Computed values

Formula  Space group  Theory  Remark  Energy of mixing from LiO and NaO in the P-6m2 structure [meV/atom]
NaLi5O6  R32  DFT-PBEsol  doubtful: the cell and its end members may not have kept one structure  56.09
rhombohedral Na5LiO6  R32, no. 155  MACE-MPA-0+D3(BJ) (machine-learned potential)  doubtful: the cell and its end members may not have kept one structure  63.59